In3N2As (P63mc) by PBE+D3(BJ) → calculated HOMO-LUMO energy gap ΔEHL 0.000 eV
BiSbCl8 (Immm, No. 71) by PBE+D3(BJ) (remark: doubtful: the cells may differ in a second way, such as a distortion that only some of them made, so their differences needn't come from the stated change) → volumetric mass density 3.570 g/cm^3, average nearest-neighbor distance 2.485 Å, length of lattice vector a 7.920 Å, lattice parameter b 8.114 Å, lattice parameter c 8.893 Å, average distance d_avg from Sb to the 6 nearest atoms 2.461 Å
ordered In0.5Ga0.5P (R3m, No. 160), Cd dopant on an In site (site 1 of 2), 1-in-8 replacement by PW91 → calculated maximum gap around the Fermi energy 0.792 eV, calculated HOMO-LUMO energy gap ΔEHL 0.000 eV [measured: undoped In0.5Ga0.5P (phase not stated): band gap = 1.8 eV]
InGa2N3 (P3m1), C substituting for N (site 2 of 6), 1 in 18 by PBE → length of lattice vector a 3.337 Å, lattice parameter c 16.48 Å, mean distance between the dopant and its 4 nearest neighbours 2.005 Å, atomic volume change ΔΩ/Ω0 0.563 %
ZrSeTe (P3m1, No. 156), 2D slab, 2L by PBE+D3(BJ) → cleaving energy 0.52 J/m²
MgZn4SSe4 (Cm, No. 8), As dopant on a Se site (site 3 of 4), 1-in-12 replacement by PBE → maximum local spin moment 0.262 μ_B
ordered Mg0.5Cd0.5I2 (P2_1/m, No. 11) by revPBE+D3 → calculated energy gap 2.55 eV
ScNb2VB4 (scandium niobium vanadium boride) (Amm2, No. 38) by PBE → length of lattice vector a 6.218 Å, lattice parameter b 3.307 Å, lattice parameter c 8.720 Å, volumetric mass density 6.019 g/cm^3, average nearest-neighbor distance 2.100 Å, separation of the closest pair of atoms 1.793 Å
BiSbSe2Te, I substituting for Se (next to 1 Bi and 2 Sb) in a sheet, 1 in 8 by PBE+D3 → calculated maximum gap around the Fermi energy 0.865 eV, calculated HOMO-LUMO energy gap ΔEHL 0.000 eV
CdMnSe2 (Cm) by r2SCAN → calculated maximum gap around the Fermi energy 1.472 eV, calculated HOMO-LUMO energy gap ΔEHL 1.472 eV
MgCd3S2Se2 (Cm, No. 8) by PBEsol → average volume per atom 25.9 Å³ per atom
TiCrC2 (R-3m), (11-20) surface, 4.4 Å film by LDA (remark: doubtful) → mean density of states in a window of roughly ±0.2 eV centred on EF 0.620 states/eV per atom
GaAl2AsSb2(100) surface (Imm2, No. 44), 8.5 Å thick by MACE-MPA-0 (machine-learned potential) → specific surface energy 0.49 J/m²
Ru4Cu3Al3 intermetallic (C2/m, No. 12), (100) surface plane, 14.5 Å thick by r2SCAN → mean density of states in a window of roughly ±0.2 eV centred on EF 0.713 states/eV per atom
HfTaNbC3 (hafnium tantalum niobium carbide) (P3m1, No. 156), Sc dopant on a Ta site, 1-in-4 replacement by optB88-vdW → mean density of states in a window of roughly ±0.4 eV centred on EF 0.263 states/eV per atom
zinc-blende AlAs (F-43m) by PBEsol → length of lattice vector a 5.680 Å, volumetric mass density 3.695 g/cm^3, average nearest-neighbor distance 2.459 Å, average distance d_avg from As to the 4 nearest atoms 2.459 Å [measured: a = 5.66 Å (298 K), density = 3.76 g/cm³ (zincblende)]